orthorhombic IrMoSi (Pnma, #62), neutral vacant Ir site (Va_Ir), supercell size: 24 atoms
functional: r2SCAN
D(E) averaged from about 0.4 eV below to about 0.4 eV above EF: 0.658 states/eV per atom

B2 cobalt aluminide (Pm-3m, #221), Ge substitutional on Al (Ge_Al), 1-in-16 replacement
functional: HSE06
D(E) averaged from about 0.4 eV below to about 0.4 eV above EF: 0.342 states/eV per atom

monoclinic Al3ZnSr2 (Cm, #8)
functional: N12
D(E) averaged from about 0.4 eV below to about 0.4 eV above EF: 0.462 states/eV per atom

YScCu2Ga2 (P-3m1), Ta substituting for Sc, 1 in 6
functional: HISS
D(E) averaged from about 0.4 eV below to about 0.4 eV above EF: 0.383 states/eV per atom

Hf2Nb2In (I4/mmm), Mg substituting for In, 1 in 5
functional: HISS
D(E) averaged from about 0.4 eV below to about 0.4 eV above EF: 0.698 states/eV per atom

tetragonal NbTiPb2O6 (P4/mmm, #123), Zr substitutional on Ti (Zr_Ti), 1-in-4 replacement
functional: rev-vdW-DF2
D(E) averaged from about 0.4 eV below to about 0.4 eV above EF: 0.298 states/eV per atom

tetragonal RhPdSrGe2 (P4/nmm, #129)
functional: rev-vdW-DF2
D(E) averaged from about 0.4 eV below to about 0.4 eV above EF: 0.447 states/eV per atom

tetragonal IrUSi3 (I4mm, #107)
functional: PBEsol+SOC
remark: doubtful
D(E) averaged from about 0.4 eV below to about 0.4 eV above EF: 1.225 states/eV per atom
highest spin magnetic moment among all atomic sites: 1.422 μB
maximum absolute local orbital moment: 1.854 μB

orthorhombic Rh2MgSi (Cmcm, #63), neutral vacant Si site (Va_Si), supercell size: 24 atoms
functional: rev-vdW-DF2
D(E) averaged from about 0.4 eV below to about 0.4 eV above EF: 0.600 states/eV per atom

tetragonal VSi2 (vanadium disilicide) (I4/mmm, #139), neutral vacant Si site (Va_Si), supercell size: 27 atoms
functional: LDA
D(E) averaged from about 0.4 eV below to about 0.4 eV above EF: 0.573 states/eV per atom

Y6PtTe3S2 (C2/m)
functional: PBEsol
D(E) averaged from about 0.4 eV below to about 0.4 eV above EF: 0.478 states/eV per atom

orthorhombic AlNi3Co3Nb (Amm2, #38), neutral Ni antisite on the Al site (Ni_Al), supercell size: 32 atoms
functional: HSE06
D(E) averaged from about 0.4 eV below to about 0.4 eV above EF: 0.339 states/eV per atom
spin polarization near EF: -12.75 %
total magnetic moment per cell: 21.79 μB
highest spin magnetic moment among all atomic sites: 1.845 μB